According to AM05, Zr8Co2NiPt in P422 has a V/N of 18.1 A^3/atom.

At the HSE06 level, Pt3Pd in I4/mmm shows a V/N of 15.0 A^3/atom.